r2SCAN+rVV10 predicts that cubic HfC(100)/cubic NaBr(100) has a shortest distance across of 2.87 Å and an interface dipole of 0.539 eV.
r2SCAN+rVV10 gives Fd-3m C(110) on P63mc AlN(11-20) a shortest distance across of 1.46 Å.
r2SCAN+rVV10 predicts that cubic ErSb(100)/tetragonal SnO2(100) has a shortest distance across of 2.15 Å and an interface dipole of -1.73 eV.
r2SCAN+rVV10 gives Fm-3m Pt(100) on R-3m CuInO2(11-20) a shortest distance across of 2.11 Å and an interface dipole of 1.52 eV.
r2SCAN+rVV10 gives cubic Ca(111)/antifluorite K2Te(111) a shortest distance across of 3.36 Å and an interface dipole of 2.01 eV.
r2SCAN+rVV10 predicts that rhombohedral Cs2O(0001)/cubic Si(111) has a shortest distance across of 3.69 Å.
r2SCAN+rVV10 predicts that tetragonal W5Si3(100)/hexagonal BaAgSb(10-10) has a shortest distance across of 2.64 Å and an interface dipole of 0.991 eV.
r2SCAN+rVV10 predicts that Fm-3m Cu(100) on Fm-3m BaO(100) has a shortest distance across of 1.99 Å and an interface dipole of 2.80 eV.
r2SCAN+rVV10 gives L12 Ni3Si(100)/cubic CaO(100) a shortest distance across of 2.10 Å and an interface dipole of 3.32 eV.
r2SCAN+rVV10 predicts that orthorhombic RuB2(001)/trigonal CaZn2As2(10-11), lattice match 3 has a shortest distance across of 2.10 Å and an interface dipole of -0.0623 eV.
r2SCAN+rVV10 predicts that P-3m1 SnS2(0001) on Fd-3m Si(111), fit 3 has a shortest distance across of 2.14 Å.
r2SCAN+rVV10 predicts that Fm-3m Ir(100) on I41/a CaZnF4(001) has a shortest distance across of 2.12 Å and an interface dipole of -0.0318 eV.
r2SCAN+rVV10 predicts that monoclinic CuAl(11-2)/half-Heusler HoNiSb(110) has a shortest distance across of 2.39 Å and an interface dipole of 0.808 eV.
r2SCAN+rVV10 predicts that tetragonal TiAl3(112)/pyrochlore La2Zr2O7(110) has a shortest distance across of 1.81 Å and an interface dipole of 1.41 eV.
r2SCAN+rVV10 predicts that tetragonal TaO2(100)/tetragonal HfO2(100), lattice match 2 has a shortest distance across of 1.88 Å and an interface dipole of 1.54 eV.
r2SCAN+rVV10 gives SiC(110) (F-43m)/cuprite Cu2O(110) a shortest distance across of 1.71 Å.